{"formula": "Ca3Nb3Ir6Al2Zn", "sg": "F222", "xc": "r²SCAN", "theoretical density [g cm⁻³]": 9.636, "mean nearest-neighbor separation [Å]": 2.675, "a [Å]": 5.880, "b lattice parameter [Å]": 11.12, "length of lattice vector c [Å]": 17.62, "mean interatomic distance between aluminum and its 4 nearest neighbouring atoms [Å]": 2.543}
{"formula": "BaSrCu2Si2", "case": "(11-20) film, approximately 8 Å thick, with Ca on the outermost Ba sites", "xc": "HSEsol+SOC", "remark": "doubtful: the gap is so narrow that the bands may be crossed or inverted", "calculated minimum direct band gap [eV]": 0.084}
{"formula": "WAl5", "sg": "P6_322", "case": "Zn at the Al position (site 1 of 3), substitution level 1/40", "xc": "PBEsol", "substitutional energy [eV]": 0.51}
{"formula": "YSc3Al2N6", "sg": "P-3m1", "case": "neutral Y vacancy, 48-atom cell, μ_i = μ_i(pure element)", "xc": "BEEF-vdW", "E_form [eV]": 6.71}
{"formula": "WPd5Cu4", "sg": "P4/mmm", "case": "neutral Cu vacancy (site 2 of 2), 40-atom supercell", "xc": "BEEF-vdW", "electronic density of states near the Fermi level (within about 0.4 eV) [states/eV per atom]": 0.753}
{"formula": "MoIr2(001)", "sg": "I4_1/amd", "case": "11.5 Å thick layer", "xc": "r²SCAN", "electronic density of states near the Fermi level (within about 0.2 eV) [states/eV per atom]": 0.795}
{"formula": "ScBiO3(001)", "sg": "P2_1/c", "case": "7.5 Å thick layer", "xc": "HISS", "remark": "doubtful: it includes the strain energy of another functional's geometry", "surface formation energy [J m-2]": 0.42}
{"formula": "FrSeO2F", "sg": "P2_1/m", "xc": "BEEF-vdW", "calculated band gap E_g [eV]": 4.01}
{"formula": "TiTa2C2", "sg": "C2/c", "case": "B substituting for C, 1 in 12", "xc": "BEEF-vdW", "remark": "doubtful: it includes the strain energy of another functional's geometry", "substitutional energy [eV]": 0.74}
{"formula": "BeZnTe2", "sg": "Pmc21", "xc": "mTASK", "direction-averaged hole mass m_h (harmonic mean) [m_0]": 0.381}
{"formula": "HfCo6Si6(10-11)", "sg": "P6/mmm", "case": "11.0 Å thick layer", "xc": "PBEsol", "electronic density of states near the Fermi level (within about 0.2 eV) [states/eV per atom]": 0.622}
{"formula": "Ta3B4", "sg": "Immm", "case": "Pd at the Ta position (7-fold site), substitution level 1/15", "xc": "HSE06", "substitutional energy [eV]": 2.40}